{"formula": "CaZn2As2", "sg": "P-3m1", "case": "Co on Zn's site", "xc": "r2SCAN with HSE06 band edges", "luminescence band width at 300 K for capture of an electron by the defect with charge 0 [eV]": 0.23}
{"formula": "Ba1 O9 Si4", "sg": "#188", "case": "phosphorus dopant on a silicon site (PSi), Wyckoff position 6k (0.45, 0.03, 0.25), at the defect's most favourable chemical potential limit", "xc": "r2SCAN with HSE06 band edges", "formation energy in the +1 charge state with the Fermi level at the valence band maximum [eV]": -2.28, "formation energy in the -1 charge state with the Fermi level at the valence band maximum [eV]": 7.37}
{"formula": "antiperovskite Mn3CuN", "sg": "Pm-3m", "case": "dilute Co solute", "xc": "r2SCAN", "remark": "it replaces Cu; with a chemical potential of 0.0 eV for the replaced atom", "ΔH_sol (elemental solute reference) [eV]": 0.22}
{"formula": "spinel zinc gallate", "case": "(1 1 1)-oriented surface, half a plane of Ga termination above Zn", "xc": "r2SCAN", "surface energy [J/m^2]": 2.11}
{"formula": "Cs1 S2 Tb1", "sg": "#166", "case": "(0001)-oriented surface, half a plane of Cs termination above S", "xc": "r2SCAN+rVV10", "surface energy [J/m^2]": 0.56}
{"formula": "stannite Cu2HgSnS4", "case": "aluminum dopant on a tin site (AlSn), optimal growth conditions for forming the defect", "xc": "r2SCAN with HSE06 band edges", "formation energy (EF = Eg/2) [eV]": 0.48}
{"formula": "Li2CN2", "sg": "I4/mmm", "case": "N vacancy", "xc": "r2SCAN with HSE06 band edges", "ZPL position for hole capture by a center of charge 0 [eV]": 3.66, "relaxation energy for hole capture in charge state 0 [eV]": 1.23, "⟨ħω⟩ (h⁺ capture, initial q = 0) [meV]": 129, "lower bound on the Huang–Rhys factor S for hole capture in charge state 0": 9.5, "ΔEb (classical, nonradiative hole capture, q = 0) [eV]": 1.21, "PL band maximum ħω_max for radiative capture of a VBM hole in charge state 0 [eV]": 2.44}
{"formula": "Ba5Ru2O9(O2)", "sg": "C2/c", "case": "(010) surface, ending in Ba (out of Ba3Ru2) over O, 4 O, Ba2Ru2 (out of Ba3Ru2) and 2 O, from the bulk band edges", "xc": "r2SCAN", "IP [eV]": 3.34}